crystal & method & minimum adsorbate–surface C–Ru distance [Å] & minimum adsorbate–surface O–Ru distance [Å] & d$_{max}$(C-C) within the adsorbate [Å] & d$_{max}$(C-H) within the adsorbate [Å] & C–O bond distance in the adsorbate [Å] \\
\hline
CCHCHCH(C)O on Ru(10-11) & rev-vdW-DF2 & 2.08 & 2.12 & 1.54 & 1.10 & 1.50 \\